Calculated properties

Formula & Method & Remark & Result \\
\hline
gas-phase reaction Ge(tBu)Cl3 → GeHCl3 + Me2C=CH2 & CCSD(T)//PBE0-D3(BJ) & not checked against measurements & one-step enthalpic barrier at 298 K 366.3 kJ/mol \\
gas-phase reaction Al(CH3CH(CH3)O)(C2H5)2 → Al(C2H5)2(CH3) + CH3CHO & optB88-vdW//PBE0-D3(BJ) & the same calculation in ωB97M-V missed its lab check on main-group barriers; the saddle lies below the separated products & enthalpy barrier at 298 K for one step 136.6 kJ/mol \\